Computed values

- CO adsorbed on AlN(10-10), with one OH on each top Al and one H on each top N, coverage 1.08 per nm², intact: RPBE-D3//r²SCAN+rVV10 (remark: not checked against measurements; the surface is metastable, as it has a lower form) adsorption energy (negative if bound) -0.19 eV